H loss from cyclo[CCHCHCHCH]* to the surface, giving cyclo[CCCHCHCH]* + H*, on Ru(10-11) | rev-vdW-DF2 | C-H separation at the saddle point for the dissociating bond 1.65 Å | absolute value of the transition-state imaginary frequency, frozen slab 863 cm⁻¹ | net Bader charge of the adsorbate at the transition state -0.78 e | zero-point energy contribution to the forward activation barrier -0.14 eV
reaction Mo(C6H6)* → Mo(cyclo[CCHCHCHCHCH])* + H* on Si-terminated tetragonal MoSi2(112) precovered with 9.7 Si per nm², 1.24 nm² of surface per periodic cell | harmonic transition-state theory on rev-vdW-DF2 (remark: this method missed its lab check on clean surfaces' barriers; the surface itself rearranges; the layer rearranges into a lower form than its reference; the layer has a lower arrangement that the search missed; the barrier may be far too high, as the path may not begin at the reactant's lowest pose; counts from the reactant's rearranged layer; the top may be too high, as its layer is in a higher form than the reactant's; the barrier may be too low, as DFT didn't follow the whole path) | log10 k_fwd (s⁻¹) at 200 °C -8.6 | log10 k_fwd (s⁻¹) at 300 °C -4.5 | log10 k_fwd (s⁻¹) at 400 °C -1.7 | log10 of the site-normalized backward rate constant in s⁻¹ at unit coverages, 300 °C -3.4